Simulation summary

compound & space group & case & observed & method & remark & surface energy per unit area [J/m²] \\
\hline
BaTiO3 & Amm2 & (010) surface, ending in half a plane of O over BaTiO & - & r²SCAN & - & 1.1 \\
orthorhombic BaAuSeF & #67 & (110) surface plane, terminated by half a layer of Au, with BaSeF beneath & - & r²SCAN & - & 0.5 \\
tetragonal Ba$_2$CuWO$_6$ & #139 & (101) surface plane, terminated by half a layer of Cu, with BaO$_2$ beneath & - & r²SCAN & - & 0.9 \\
Ba2NbO4 & I4/mmm & (001) surface, ending in O over Ba & - & r²SCAN & - & 0.5 \\
Sr(BF4)3 & P63/m & (10-11) surface, ending in half a plane of F over F (out of BF), F (out of BF), B (out of BF), F, B (out of BF), half a plane of F and 3 F & - & r²SCAN & The work function lies outside the usual range, so it may be wrong & 0.1 \\
tetragonal Y$_2$AuIn & #123 & (102) surface plane, Y-terminated, with AuIn beneath & - & r²SCAN & - & 1.0 \\
Sc2SbTe & P4/mmm & (100) surface, ending in half a plane of ScTe over ScSb & - & r2SCAN+rVV10 & - & 0.9 \\
NaUO2(BO3) & Pbcm & (101) surface, ending in 2 O (out of NaO3) over O (out of OB), B (out of OB), NaO (out of NaO3) and U & - & r²SCAN & - & 0.6 \\
tetragonal YbFe$_2$Ge$_2$ & #139 & (103) surface plane, Fe-terminated, with Ge beneath & - & r²SCAN & - & 1.1 \\
ZB InAs & - & (110) surface plane, InAs-terminated, with InAs beneath & surface energy = 0.43 J/m² (single crystal, (110) face, indentation) & r2SCAN+rVV10 & - & 0.7 \\
Ag2PdP2O7 & C2/c & (20-1) surface, ending in half a plane of PdO2 over O & - & r²SCAN & - & 0.5 \\
hexagonal Li$_3$As & #194 & (0001) surface plane, Li-terminated, with LiAs beneath & - & r²SCAN & - & 0.5 \\
monoclinic Ca$_4$IrGa & #15 & (010) surface plane, terminated by 2 Ca, with Ga beneath & - & r²SCAN & - & 0.6 \\
open-framework Si (Si24) & #63 & (001) surface plane, Si-terminated, with Si and Si beneath & Si (Fd-3m): surface energy = 1.23 J/m² ({111} implied) & r²SCAN & - & 1.1 \\
monoclinic SrCo$_3$(P$_2$O$_7$)$_2$ & #14 & (100) surface plane, terminated by O (out of PO), with half a layer of Sr, P (out of PO) and O beneath & - & r2SCAN+U & - & 0.8 \\
orthorhombic Ba$_5$Nb$_2$O$_{10}$ & #36 & (010) surface plane, O-terminated, with 2 Ba and O beneath & - & r²SCAN & - & 0.7 \\